amorphous SiO2 with 4.1 OH per nm², reaction C2H3O2* + H* → AcOH at a full inhibitor layer of acetic acid (bound by AcOH + OH* → C2H3O2* + H2O; 3.4 per nm²), 1.45 nm² cell | r²SCAN+rVV10 (remark: one patch of a glass that a learned potential made; the slab has a lower form) | Bader charge of the reacting Si atom at the transition state 3.35 e | Bader charge of the reacting H atom at the transition state 0.65 e
otherwise H-covered 4H-SiC(11-20), reaction B(CH3)3(g) → B(CH3)2* + CH3* (dissociative adsorption; B(CH3)2 goes to the C atom and CH3 to the Si atom) at two bonded surface atoms (bare Si and bare C), 1.07 nm² cell | r²SCAN+rVV10 | Bader charge of the reacting Si atom at the transition state 2.80 e | Bader charge of the reacting B atom at the transition state 1.96 e
amorphous Si₃N₄ surface with 4.3 NH₂ nm⁻² and 4.3 NH nm⁻², reaction [C5HF6O2]* + HfCp(NMe2)3 → NMe2* + [C5HF6O2]Hf(C5H5)(NMe2)2 (HfCp(NMe2)3 = (cyclopentadienyl)tris(dimethylamido)hafnium) at a full inhibitor layer of hexafluoroacetylacetone (enol) (bound by Hhfac + NH2* → C5HO2F6* + NH3; 1.7 per nm²), 1.16 nm² cell | r²SCAN+rVV10 (remark: one patch of a glass that a learned potential made; the slab has a lower form) | Bader charge of the reacting Si atom at the transition state 3.04 e | Bader charge of the reacting O atom at the transition state -1.34 e | Bader charge of the reacting Hf atom at the transition state 2.42 e | Bader charge of the reacting N atom at the transition state -1.19 e
non-crystalline Al₂O₃ with 7.2 surface OH groups per square nanometer, reaction O-[C2H6ClSi]* + MoO2Cl2 → O-MoOCl2(O[C2H6ClSi])* at a full inhibitor layer of dichlorodimethylsilane (bound by SiMe2Cl2 + H* → SiC2H6Cl* + HCl; 3.6 per nm²), less one molecule per cell,, 1.11 nm² cell | r²SCAN+rVV10 (remark: one patch of a glass that a learned potential made; the slab has a lower form) | Bader charge of the reacting Si atom at the transition state 3.02 e | Bader charge of the reacting Mo atom at the transition state 2.61 e
non-crystalline HfO₂ with 6.7 surface OH groups per square nanometer, reaction O-[C5H13O2Si]* + Hf(OtBu)4 → O-Hf(OtBu)3* + [C5H13O2Si]OtBu* (Hf(OtBu)4 = tetrakis(tert-butoxo)hafnium) at a full inhibitor layer of trimethoxy(propyl)silane (bound by Si(nPr)(OMe)3 + H* → SiC5H13O2* + CH4O; 2.5 per nm²), 1.19 nm² cell | r²SCAN+rVV10 (remark: an unconfirmed saddle; one patch of a glass that a learned potential made) | Bader charge of the reacting Si atom at the transition state 3.19 e | Bader charge of the reacting Hf atom at the transition state 2.67 e